Calculated properties

rev-vdW-DF2 with HSE06 band edges run on tetragonal ordered AlSb0.5As0.5 (#115), Si atom occupying an Al lattice site (Si_Al), ordered structure, atoms exchanged with the bulk elements (remark: not checked against measurements) finished: formation energy with Fermi level in mid gap = 1.07 eV, most stable charge with Fermi level in mid gap = 1 e